Calculations on the splitting of adsorbed SiO into oxygen and silicon adatoms on the nickel-terminated (100) face of delta-phase Ni2Si (axes chosen so that b < a < c) with harmonic transition-state theory on r2SCAN+rVV10//rev-vdW-DF2 (remark: the same calculation in rev-vdW-DF2 missed its lab check on barriers) yield a log10 of the rate constant of the forward reaction in s⁻¹ at 200 °C of 5.0, a log10 of the rate constant of the forward reaction in s⁻¹ at 300 °C of 6.4, a log10 of the rate constant of the forward reaction in s⁻¹ at 400 °C of 7.4 and a base-10 logarithm of the reactive sticking coefficient at 300 °C of 0.0.
Calculations on the reaction N-H* + N-GaMe2* → (N)2GaMe* + CH4 (later ligand exchange; following N-H* + GaMe3 → N-GaMe2* + CH4; the grafted Ga is bonded to one N and one NH2 of the surface) on GaN(10-10) surface terminated by one NH2 per top-layer Ga and one H per top-layer N (0.99 nm² cell) with rev-vdW-DF2//r2SCAN+rVV10 (remark: r2SCAN+rVV10 missed its lab check on barriers; a lower path may exist) yield an activation barrier of 1.69 eV.
With r2SCAN+rVV10, we obtain for the (100) 180° domain wall in orthorhombic Pca21 HfO2 (with the tetragonal pattern kept and the polar layers in register, at -2% biaxial strain across the polar axis) an average length of the bonds formed by Hf within a ferroelectric domain of 2.125 angstrom, a mean bond distance around Hf atoms at the domain wall of 2.119 angstrom and an average Hf bond length in the activated state for wall propagation of 2.127 angstrom.
Calculations on the reaction O-Hf(NEtMe)3* + MeOH → O-Hf(NEtMe)2(OMe)* + HNEtMe (co-reactant's ligand exchange; following O-H* + Hf(NEtMe)4 → O-Hf(NEtMe)3* + HNEtMe; the grafted Hf is bonded to one O and one OH of the surface) on hydroxylated (101) surface of α-cristobalite SiO2, 4.9 OH nm⁻², all single silanols (1.63 nm² cell) with HSE06-D3(BJ)//r2SCAN+rVV10 (remark: not checked against measurements) yield a precursor-state adsorption energy before reaction (negative = bound) of -0.82 eV, a ΔE_rxn from the separated reactants to the separated products of -0.36 eV, a reaction energy from separated reactants to separated products, best site found of -0.73 eV, an E_rxn with the gaseous product still adsorbed, relative to the separated reactants of -0.96 eV and a desorption energy of the volatile product of 0.60 eV.
With rev-vdW-DF2, we obtain for an interstitial N atom in the subsurface layers of the Al/Ni-terminated NiAl(110) slab (1.4 N atoms/nm², most stable site 2.15 to 4.3 Å deep) a N vibrational frequency (lowest of three modes, frozen lattice) of 392 1/cm, a middle of three vibrational eigenfrequencies with only the N atom free to move of 425 1/cm and a highest of the three N normal-mode frequencies in a rigid host of 703 1/cm.
Calculations on Si [Fd-3m] (in shear on (001) along [100], other stresses relaxed) with r2SCAN yield a τ_true(γ = 1.4%) of 1.15 GPa, a τ_true(γ = 3.5%) of 2.88 GPa, a τ_true(γ = 7%) of 5.74 GPa, a τ_true(γ = 10.5%) of 8.35 GPa, a τ_true(γ = 14%) of 10.5 GPa and a τ_true(γ = 17.5%) of 12.4 GPa.
Calculations on the ScCl3 adsorbate on the Al3Sc(111) slab with mixed Al–Sc termination and a pre-existing H adlayer of 10.3 atoms/nm² (1.16 nm² cell) with r2SCAN+rVV10//rev-vdW-DF2 (remark: the same calculation in rev-vdW-DF2 missed its lab check on clean surfaces) yield an adsorption energy E_ads (negative = bound) of -2.51 eV and an E_ads − E_ads(clean surface), positive if weaker of 0.61 eV.
Calculations on gaseous Mg(vinyl)Cl (name: chloro(vinyl)magnesium) with binary-encounter-Bethe (BEB) theory on Hartree-Fock orbitals with an ωB97M-V threshold (remark: not checked against measurements) yield a Maxwellian electron-impact ionization rate coefficient at T_e = 2 eV of 3.2e-16 m³/s, a Maxwellian electron-impact ionization rate coefficient at T_e = 3 eV of 2.7e-15 m³/s, a Maxwellian electron-impact ionization rate coefficient at T_e = 5 eV of 1.7e-14 m³/s and a Maxwellian electron-impact ionization rate coefficient at T_e = 10 eV of 8.3e-14 m³/s.